Simulation summary

We ran r2SCAN on BeZnSi2As4 (I-4) and found that its bulk modulus is 80 GPa. We ran r2SCAN+rVV10 on AgZnGaSe3 (Cm, #8) and found that its bulk modulus is 63 GPa. We ran r2SCAN on YPd2Si2 (I4/mmm, #139) and found that its bulk modulus is 142 GPa. We ran r2SCAN on NiPd2Te2 (Ibam) and found that its bulk modulus is 97 GPa. We ran r2SCAN on Sr2CoN2 (I4/mmm, #139) and found that its bulk modulus is 76 GPa. When Tc4Al3 (I4/mmm) is calculated with r2SCAN, the bulk modulus is 222 GPa. We ran r2SCAN on La2Rh6P (Fm-3m, #225) and found that its bulk modulus is 159 GPa. When Cu24FeSn4W3S32 (I-42m, #121) is calculated with r2SCAN, the bulk modulus is 80 GPa. When Mo2Co (I4/mcm) is calculated with r2SCAN, the bulk modulus is 257 GPa. We ran PBEsol on ScPtSi (Pnma, #62) and found that its bulk modulus is 162 GPa. We ran r2SCAN on Ni15ZnGe4 (P4/mmm, #123) and found that its bulk modulus is 209 GPa. We ran r2SCAN+rVV10 on RuO4 (C2/c) and found that its bulk modulus is 17 GPa. We ran r2SCAN on Zr2FeCo3 (R-3m) and found that its bulk modulus is 157 GPa. When BiIn2Te3 (Immm, #71) is calculated with r2SCAN, the bulk modulus is 40 GPa. When V5SiC2 (I4/mcm, #140) is calculated with PBEsol, the bulk modulus is 259 GPa. We ran r2SCAN on Hf5TaC6 (C2/m, #12) and found that its bulk modulus is 262 GPa. When Ti7MoCo16Ge8 (Fm-3m, #225) is calculated with r2SCAN, the bulk modulus is 202 GPa. When Pr4UN5 (I4/m) is calculated with r2SCAN+rVV10, the bulk modulus is 150 GPa. We ran r2SCAN on ErAu2 (I4/mmm, #139) and found that its bulk modulus is 116 GPa. We ran r2SCAN+rVV10 on YCuTe2 (C2/m, #12) and found that its bulk modulus is 48 GPa. When Ti4ZnIn3 (P4/mmm, #123) is calculated with r2SCAN, the bulk modulus is 103 GPa. We ran r2SCAN on InGaN2 (I-42d) and found that its bulk modulus is 166 GPa. We ran r2SCAN on UNi5 (F-43m, #216) and found that its bulk modulus is 190 GPa. When LiV2N3 (Cmcm, #63) is calculated with r2SCAN, the bulk modulus is 118 GPa.